Calculated properties

We ran r2SCAN on BaAl4Te7 in Pmn2_1 and found that its formation energy per atom is -0.82 eV atom⁻¹. We ran PBEsol on KAuI2 in P4/mbm and found that its formation energy per atom is -0.70 eV atom⁻¹. When Ni2Hf2SeS3 in P3m1 is calculated with r2SCAN+rVV10, the formation energy per atom is -1.28 eV atom⁻¹. We ran strained cells' levels (r2SCAN, without spin-orbit coupling) on ZnBe4S5 in I-4 (temperature: 300, bands: hse06, carriers: holes, doping: 19) and found that its hole deformation potential Ξh is 1.7 eV. We ran the Bethe-Salpeter equation (on r2SCAN's bands, from G0W0's gap) on K2Ga2As2O7 in R-3m (gap: G0W0) and found that its theoretical E_opt (lowest bright exciton, QP gap from G0W0) is 5.53 eV. When KZnAlAs2 in P3m1 is calculated with r2SCAN, the average volume per atom is 24.5 A^3/atom. We ran r2SCAN+rVV10 on MgTlSb in P4/nmm and found that its average volume per atom is 29.0 A^3/atom. We ran r2SCAN on Zn(OH)F in Cc and found that its net magnetic moment μ is 0.00 μ_B/atom. When Na2HfSb2 in P-3m1 is calculated with r2SCAN, the average volume per atom is 27.5 A^3/atom. We ran phonons alone in PBEsol, at 300 K on YZr2N3 in I4/mmm and found that its electron mean free path at room temperature is 6.4 nm. We ran r2SCAN on TiSi5N8 in I-4 and found that its net magnetic moment μ is 0.00 μ_B/atom. We ran r2SCAN, of the electrons alone, at long wavelengths on BaSr2TiO5 in Immm and found that its refractive index is 2.073 and its refractive index anisotropy (Δn) is 0.075.